Calculated properties

C$_{N}$ (next to 1 Ti and 5 Zr) in N4 Ti1 Zr3 (space group P$\bar{1}$, #2) (1 out of 16) was studied in DFT (PBEsol), where its near-Fermi-level density of states (DOS, window half-width ≈ 0.4 eV) equals 0.364 states/eV per atom. Within DFT (PBEsol), Ag1 Ba1 Bi1 Sr1 (space group F$\bar{4}$3m, #216) is found to have a Hill shear modulus of 19.35 GPa, a polycrystalline Young's modulus (Hill) of 48.64 GPa, an elastic stiffness constant C$_{11}$ of 62.16 GPa, an elastic stiffness constant C$_{12}$ of 18.94 GPa, an elastic stiffness constant C$_{44}$ of 17.97 GPa and a Poisson's ratio (Voigt–Reuss–Hill average) of 0.257. Within r2SCAN meta-GGA, N$_{O}$ in O1 Sc1 Y3 (space group R$\bar{3}$m, #166) (1 out of 7) is found to have a lattice parameter a of 6.903 Å, a c of 8.454 Å, a doped-site bond distance d$_{avg}$, averaged over the 6 nearest neighbours of 2.422 Å and a change in cell volume per atom of 0.309 %. Within HSE06 hybrid DFT, neutral Mg$_{i}$ in Cd1 Mg1 S2 (space group P3m1, #156) (32-atom host supercell) is found to have a calculated widest band gap in the vicinity of the Fermi level of 1.610 eV and a calculated E$_{LUMO}$ − E$_{HOMO}$ of 1.307 eV. Within MACE-MPA-0 (machine-learned potential), Al3 As4 B1 Ga2 Sb2 (space group Cm, #8) is found to have a mean atomic volume of 24 Å^3/atom. Within HSE06 hybrid DFT, a Ca1 Te3 Y2(11$\bar{2}$0) slab (space group P$\bar{3}$m1, #164) (6.5 Å slab) is found to have an E$_{vac}$ − E$_{F}$ of 2.8 eV. Si$_{As}$ in As1 H1 Sr1 (space group P2$_{1}$/m, #11) (1 out of 16) was studied in HSE06 hybrid DFT (remark: doubtful: it includes the strain energy of another functional's geometry), where its substitutional energy equals 2.5 eV. Within r2SCAN+rVV10, Mo$_{Si}$ in copper metasilicate (space group Pmma, #51) (1 out of 8) (remark: not the ground state; doubtful) is found to have a substitutional energy of 4.5 eV. Within r2SCAN meta-GGA, B2 Co1 Ni1 (space group C2/m, #12) is found to have a Debye temperature derived from elastic moduli of 735.4 K. Within vdW-DF-C09, a Fe1 Pt2 W1(100) slab (space group I4/mmm, #139) (7.5 Å slab) is found to have a near-Fermi-level density of states (DOS, window half-width ≈ 0.2 eV) of 0.795 states/eV per atom, a near-E$_{F}$ spin polarization of -28.82 % and a max. atomic spin moment m$_{s}$ of 2.604 Bohr magnetons. Within HISS, an Ir5 Mg1 Mo4(110) slab (space group P4/mmm, #123) (7.8 Å slab) is found to have an E$_{vac}$ − E$_{F}$ of 4.7 eV. Within PET-MAD-S 1.6 (machine-learned potential), La1 Pd1 Sb2 (space group P4/nmm, #129) is found to have a formation energy from the elements of -1.0 eV atom⁻¹.